crystal; space group; functional; result
LiCdAl₃As₄; P6₃mc; the Wannier-Mott model (on r2SCAN's masses and permittivity); "Wannier exciton Bohr radius aX 33.7 Å; exciton binding energy in the hydrogenic Wannier model 0.024 eV"
RaHgTeS; P63mc; r2SCAN with independent particles and vdW-DF-cx's gap, at long wavelengths; "long-wavelength birefringence in the independent-particle approximation 0.619; independent-particle refractive index in the long-wavelength limit 3.14"
BiAlS₃; Ama2; r2SCAN+rVV10; net spin moment 0.00 μB per atom
LiZn₄P₃; R3m; LAK; atomic volume 18.0 Å3/atom
CaCu₂As₂; C2/m; r2SCAN; "crystallographic density Dx 5.94 g/cm³; decomposition energy (negative if stable) 13 meV/atom; atomization energy per atom 3.70 eV per atom; density of states at the Fermi level 0.18 per eV per atom"
PdSeIBr; P1̄; r2SCAN+rVV10; "largest principal effective mass of holes 2.903 m₀; energy separation to the next band at the valence band maximum 0.14 eV; max(me*, mh*) over all directions 2.90 m₀; larger of the electron and hole density-of-states effective masses 1.78 m₀"
Na₂LiPd₄In; P4/mmm; r2SCAN; atomic volume 16.9 Å3/atom
alpha-ZrNI; -; rev-vdW-DF2; atomic volume 24.3 Å3/atom